DFT results

Mg2GaBiN4 (Pmc21); DFT-HSE06; mean electron mass 0.16 m_e
Cu1 In1 S3 Sr1 (P2_1/m, #11); r2SCAN+D3(BJ)-ATM; mean electron mass 0.27 m_e
Mg4 O8 Ti1 Zr1 (P-1, #2); TM (remark: doubtful); mean electron mass 3.17 m_e
Cd1 N3 Ta1 Zn1 (C2/m, #12); DFT-PBEsol; mean electron mass 0.59 m_e
Br4 H2 Li1 Rb1 (I222, #23); AM05; mean electron mass 0.40 m_e
S1 Se1 W1 (Pnnm, #58), freestanding sheet, 3L; mTASK; mean electron mass 0.29 m_e
Ga2 Se5 (C2/m, #12); HSE06+D3(BJ); mean electron mass 0.20 m_e
Br6 Na1 Rb1 Te1 (P312, #149); DFT-r2SCAN; mean electron mass 1.49 m_e
Cs1 F4 Tl1 Zn1 (Fmm2, #42); DFT-PBEsol; mean electron mass 0.58 m_e
Bi1 Sc3 Se6 (P2_1/m, #11); DFT-r2SCAN; mean electron mass 1.31 m_e
Ca1 Li4 Sb2 (R-3m, #166); TASK; mean electron mass 0.41 m_e
Al7 As1 P4 Sb2 (P1, #1); DFT-PBEsol (remark: doubtful); mean electron mass 0.31 m_e
S4 Sb6 Te5 (C2/m, #12); rev-vdW-DF2; mean electron mass 0.19 m_e
Ba2 Br3 Cl1 H2 (Pm, #6); DFT-PBEsol (remark: doubtful); mean electron mass 0.53 m_e
Ag4 Ge1 Hg2 Se4 Si1 Te4 (C2, #5); DFT-r2SCAN; mean electron mass 0.06 m_e
S4 Sn1 Zr1 (C2/c, #15); DFT (LDA); mean electron mass 0.66 m_e
Pb2 Se1 Sr1 Te2 (C2, #5); DFT-HSE06; mean electron mass 0.20 m_e
BaMgAsH (P4/nmm); BEEF-vdW; mean electron mass 0.60 m_e
Al1 Cl1 O1 (Pca2_1, #29); r2SCAN+D3(BJ); mean electron mass 0.49 m_e
HfSnPtSe6 (R3), sheet, 1 layer; SOGGA; mean electron mass 1.28 m_e
Cs2PbSnGeTe4 (Cm); DFT-PBEsol (remark: doubtful); mean electron mass 0.28 m_e
La1 Lu1 N4 O2 Ta2 (Fmm2, #42); mBJ; mean electron mass 0.59 m_e
KScTi2O6 (C2/c); DFT-r2SCAN; mean electron mass 1.84 m_e
γ-Ag2WO4 (Fd-3m, #227); SCAN+rVV10; mean electron mass 0.59 m_e